First-principles data

Calculations on pyrite-type GeN2 [Pa-3] (+0.5% biaxial strain in the (001) plane) with DFT (PBEsol) (remark: without LO-TO splitting) yield a highest optical phonon frequency at Γ of 988 cm^-1. Calculations on SnCu4 [I4/m, #87] with HSE06 hybrid DFT (remark: without LO-TO splitting) yield a highest optical phonon frequency at Γ of 191 cm^-1.